Computed values

[r2SCAN+D3(BJ)] triclinic C₁₂H₈N₂Se₄ [P1̄, triclinic]: calculated Eg = 0.65 eV
[HSE06] orthorhombic Au₂CdSnS₄ [Pmn2₁, orthorhombic]: calculated Eg = 1.73 eV
[PBEsol] PbZnTe2 [P3m1], on the lattice of HgZnTe2: calculated Eg = 0.00 eV
[HSE06] triclinic AlGaP₂Te₄Se₄ [P1, triclinic], +1% uniaxial strain along [100]: calculated Eg = 1.50 eV
[GLLB-SC] rhombohedral CBrAs [R3m, rhombohedral]: calculated Eg = 4.80 eV
[DD-r2SCANH] TiGeSi2O8 [Pm]: calculated Eg = 3.71 eV
[HSE06] WRu4 [I4/m]: calculated Eg = 0.00 eV
[GW (G₀W₀@PBE)] monoclinic SnAsS₃ [C2/m, monoclinic]: calculated Eg = 1.71 eV